Simulation summary

Crystal	Symmetry	Theory	Mean interatomic distance between nickel and its 7 nearest neighbouring atoms [Å]
LaCoNiGa5	Imm2	r²SCAN	2.436